DFT results

- single Bi atom on suspended h-BN monolayer containing one Stone-Wales (5-7-7-5) defect, where it lands from below: r2SCAN+rVV10 (remark: this method missed its lab check; the atom heals the defect) height above the sheet's mid-plane -3.52 Å
- one W atom on free-standing monolayer 1H-WS2 with one S vacancy in the upper face, where it lands from above: r2SCAN+rVV10 (remark: this method missed its lab check) height above the sheet's mid-plane 1.91 Å
- single Sn atom on freestanding 1T-HfS₂ monolayer with one S vacancy in the top S layer, at the transition state for passing through: r2SCAN+rVV10 height above the sheet's mid-plane -1.29 Å, Bader charge of Sn -0.11 e, Hirshfeld moment of Sn 0.00 μB, net spin moment 0 μB, shortest Sn-S distance 2.53 Å, shortest Sn-Hf distance 2.72 Å
- single Sb atom on freestanding 1T-ZrS₂ monolayer with one S vacancy in the top S layer, at the transition state for passing through: r2SCAN+rVV10 height above the sheet's mid-plane -1.14 Å, Bader charge of Sb -0.20 e, Hirshfeld moment of Sb 0.01 μB, net spin moment 1 μB, shortest Sb-S distance 2.60 Å, shortest Sb-Zr distance 2.87 Å
- single Au atom on freestanding 1T-TiS₂ monolayer with one S vacancy in the top S layer, where it lands from above: r2SCAN+rVV10 (remark: this method missed its lab check) height above the sheet's mid-plane 1.59 Å
- single Mn atom on freestanding 1T-ZrS₂ monolayer with one S vacancy in the top S layer, where it lands from above: r2SCAN+rVV10 (remark: this method missed its lab check) height above the sheet's mid-plane 2.06 Å
- single Ga atom on freestanding h-BN monolayer with a 21.8° tilt grain boundary of pentagon-heptagon (5-7) pairs containing B-B bonds, where it lands from below: r2SCAN+rVV10 (remark: this method missed its lab check) height above the sheet's mid-plane -2.11 Å
- one Re atom on a freestanding ML h-BN membrane with a single N-site vacancy (V_N), where it lands from below: r2SCAN+rVV10 (remark: this method missed its lab check) height above the sheet's mid-plane -1.63 Å
- single Rh atom on free-standing monolayer 1H-TaS₂ with one S of the top layer substituted by O, at the transition state for passing through: rev-vdW-DF2 height above the sheet's mid-plane 0.86 Å, Bader charge of Rh -0.01 e, Hirshfeld moment of Rh 0.00 μB, net spin moment 0 μB, shortest Rh-O distance 2.27 Å, shortest Rh-Ta distance 2.41 Å
- single Mn atom on freestanding 1T-PtS₂ monolayer with one S vacancy in the top S layer, at the transition state for passing through: r2SCAN+rVV10 height above the sheet's mid-plane 0.05 Å, Bader charge of Mn 1.18 e, Hirshfeld moment of Mn 3.84 μB, net spin moment 3 μB, shortest Mn-S distance 2.23 Å, shortest Mn-Pt distance 2.44 Å
- one Na atom on free-standing monolayer 1H-WS2 with O in place of one S of the upper face, where it lands from below: r2SCAN+rVV10 (remark: this method missed its lab check) height above the sheet's mid-plane -3.61 Å
- one Hf atom on free-standing monolayer GaS with one S vacancy in the upper face, where it lands from below: r2SCAN+rVV10 (remark: this method missed its lab check) height above the sheet's mid-plane -3.82 Å
- Sb adatom on a free-standing 1H-WS₂ monolayer with a nearest-neighbour S divacancy in the top layer, at the transition state for passing through: r2SCAN+rVV10 height above the sheet's mid-plane -1.28 Å, Bader charge of Sb 0.75 e, Hirshfeld moment of Sb 0.15 μB, net spin moment 1 μB, shortest Sb-S distance 2.35 Å, shortest Sb-W distance 2.56 Å